Calculated properties

| compound | symmetry | functional | cell volume per atom [Å3/atom] |
|---|---|---|---|
| CsPmSiO4 | P2_1/m | r²SCAN | 17.9 |
| C9H6BrNO2 | P2_1/c | r2SCAN+rVV10 | 11.1 |
| neptunium hexaboride | Pm-3m | r²SCAN | 9.9 |
| Ba2CaAu3Sn4 | P-4m2 | r²SCAN | 28.2 |
| Hf4SiC2P | P-6m2 | r²SCAN | 15.3 |
| Cu6Au5Ga | Cmmm | r²SCAN | 14.3 |
| Ti3Pd2 | P4/mmm | r²SCAN | 15.8 |
| Sr2CeOsO6 | P2_1/c | r²SCAN | 14.2 |